First-principles data

Compound	Case	Theory	Remark	Result
cyclo[C(C(CH)(CH3))CHCHC(CH3)(O)CHCH] adsorbed on Ru(10-11)	-	r2SCAN+rVV10//rev-vdW-DF2	the same calculation in rev-vdW-DF2 missed its lab check	formation energy relative to CH4(g), H2O(g) and H2(g) 7.84 eV
substitutional chlorine impurity (Cl_O) in amorphous InGaZnO4	at an O site originally bonded to Zn at 1.97 Å, Ga at 2.01 Å, In at 2.11 Å, In at 2.54 Å, Fermi level at the conduction band minimum, against ½Cl2 and ½O2	HSE06 (relaxed in HSE06)	a learned potential made the glass; not checked against measurements; one site in one model	E_form, charge state +1 1.63 eV
adsorbed SiFCH3 on Mo(110)	-	r2SCAN+rVV10//rev-vdW-DF2	the same calculation in rev-vdW-DF2 missed its lab check	E_f (vs. CH4(g), SiH4(g), HF(g), H2(g)) -2.27 eV
adsorbed CH3CH2CH on Rh(111)	-	RPBE//rev-vdW-DF2	the same calculation in rev-vdW-DF2 missed its lab check; some starts fell apart, so it may be short-lived	formation energy with CH4(g) and H2(g) as reference states 2.69 eV
PtCl on the silicon-terminated PtSi(011) surface, Miller index referred to axes b < a < c	-	RPBE//rev-vdW-DF2	the same calculation in rev-vdW-DF2 missed its lab check	formation energy with Pt(s), HCl(g) and H2(g) as reference states -0.84 eV
N on O's site in amorphous In2O3	at an O site originally bonded to In at 2.12 Å, In at 2.12 Å, In at 2.18 Å, In at 2.25 Å, Fermi level at the conduction band minimum, against ½N2 and ½O2	HISS	a learned potential made the glass; not checked against measurements, and a related check on crystals missed; a single hole may be bound too weakly; one site in one model	E_form, charge state 0 5.24 eV
SiCl2F/MoSi2(10-11) (hexagonal phase, Si termination)	-	rev-vdW-DF2	this method missed its lab check	E_f (vs. HF(g), SiH4(g), HCl(g), H2(g)) -3.58 eV
Al/Ni-terminated NiAl(110) with adsorbed OSiO	-	r2SCAN+rVV10//rev-vdW-DF2	the same calculation in rev-vdW-DF2 missed its lab check	formation energy relative to H2O(g), SiH4(g) and H2(g) -2.43 eV